Simulation summary

Within rSCAN, orthorhombic Co2MoW3 (space group Fmm2) is found to have a mean density of states in a window of roughly ±0.2 eV centred on E_F of 0.844 states/eV per atom.
PdZnAgCu (space group P4mm) was studied in r²SCAN+D3(BJ)-ATM+SOC, where its mean density of states in a window of roughly ±0.2 eV centred on E_F equals 0.310 states/eV per atom and its average band velocity magnitude at E_F equals 8.219 10⁵ m/s.